Simulation summary

CrRhGeO6 [P42nm] by r2SCAN+U => density of electronic states at εF 0.076 per eV per atom
Sr2CrWO6 [P21/c] by r2SCAN+U => dNN(W–O) 1.92 Å, dNN(Cr–O) 1.95 Å, dNN(Sr–O) 2.58 Å
SrEu(CN2)I2 [Cm] by r2SCAN => unsigned on-site spin magnetic moment (Eu, w/ SOC) 6.76 Bohr magnetons, total spin moment (SOC included) 6.98 μB per formula unit
HfRhPt [P63/mmc] by r2SCAN (remark: metallic, and in good metals electrons carry most of the heat) => electronic thermal conductivity LσT at 300 K (Wiedemann–Franz) 16 W/m-K, bulk-to-shear modulus ratio 5.08, vl 4.15 km s⁻¹, shear sound velocity 1.64 km s⁻¹, average sound velocity 1.86 km s⁻¹, Debye temp. 218 K, minimum phonon thermal conductivity 0.64 W/m-K
Dy2RhSi3 [P63/mmc] by r2SCAN => ρλ along the worst axis 35.0 ×10⁻¹⁶ Ω m²
CaRhIn6 [P4/mmm] by r2SCAN => calculated bandgap 0.00 eV
SrNi2Al9 [P6/mmm] by r2SCAN => elastic stiffness constant C11 160 GPa, elastic stiffness constant C12 69.2 GPa, elastic stiffness constant C13 40.9 GPa, elastic stiffness constant C33 171 GPa, elastic stiffness constant C44 59.7 GPa
Mg11Pd4Pt9 [Cmmm] by r2SCAN => dNN(Mg–Pd) 2.66 Å, dNN(Pd–Pt) 2.67 Å, dNN(Mg–Pt) 2.69 Å
copper antimony diselenide [Pm] by r2SCAN+rVV10 => dNN(Cu–Se) 2.34 Å, dNN(Sb–Se) 2.54 Å
BaAg2Ga6 [Immm] by r2SCAN => per-atom electron population of the occupied Ga(4p) states 2.3, Ga 4p-band center vs. EF (occupied states) -3.17 eV
MnRhO4 [Cmmm] by r2SCAN+U => ρλ along the worst axis 59.5 ×10⁻¹⁶ Ω m², spin polarization of the current 45 %
NH5FeP3O10 [C2/c] by r2SCAN+U => magnetic moment 0.00 μB per atom
NiAs-type chromium(II) selenide by r2SCAN + spin-orbit coupling => anisotropy constant K 0.22 MJ/m³, magnetocrystalline anisotropy energy 0.052 meV per magnetic atom, magnetic anisotropy field HK 0.45 T, magnetic hardness parameter κ 0.43, theoretical maximum energy product 272 kJ/m³, spin contribution to the magnetization 1.21 T
K4HoAc3S8 [R-3m] by r2SCAN+rVV10 => energy separation between the two highest valence bands 0.00 eV
Tl3NdPm2Te6 [C2/m] by r2SCAN+rVV10 shifted to the HSE06 gap => index of refraction for b-polarized light (589 nm) 3.53, refractive index at 589 nm for light polarized along a 3.53, refractive index at 589 nm normal to the ab plane 3.54
La3In7 [Cmmm] by r2SCAN => density of electronic states at εF 0.57 per eV per atom
Sc6RuGe2 [P-62m] by r2SCAN => 400–700 nm absorption cross section per volume of a sphere in water in the small-particle limit 14 μm²/μm³, 700–1350 nm absorption cross section per volume of a sphere in water in the small-particle limit 6.3 μm²/μm³
BaAu3Al4 [P4/mmm] by r2SCAN => dNN(Au–Al) 2.60 Å, dNN(Ba–Au) 3.46 Å
KPHSe3 [C2/m] by r2SCAN+rVV10 => electron effective mass m* 0.37 mₑ
AgGa5Se4S4 [P-42m] by r2SCAN => ⟨q_Bader⟩(Ag) 0.33 e, ⟨q_Bader⟩(Ga) 1.20 e, ⟨q_Bader⟩(Se) -0.69 e, ⟨q_Bader⟩(S) -0.89 e
Ba2Nd2Cu2Ti2O11 [P4/mmm] by r2SCAN+U => dNN(Ti–O) 1.85 Å, dNN(Cu–O) 1.97 Å, dNN(Nd–O) 2.48 Å, dNN(Ba–O) 2.79 Å
Y12Ni6Si [Im-3] by r2SCAN => unscreened plasma frequency 1.78 eV, root-mean-square Fermi velocity 1.77 ×10⁵ m/s, resistivity–mean free path product (ρλ) 30.6 ×10⁻¹⁶ Ω m², spin polarization of the current -1 %
La4Ag5Sb7 [I-42m] by r2SCAN+rVV10 => ρλ along the worst axis 624 ×10⁻¹⁶ Ω m²
ordered Hf0.5Ti0.5NiGe2 [P4mm] by r2SCAN => average atomic basin volume of hafnium from Bader analysis 13.8 Å^3, average atomic basin volume of titanium from Bader analysis 10.4 Å^3, average atomic basin volume of nickel from Bader analysis 12.3 Å^3, average atomic basin volume of germanium from Bader analysis 18.1 Å^3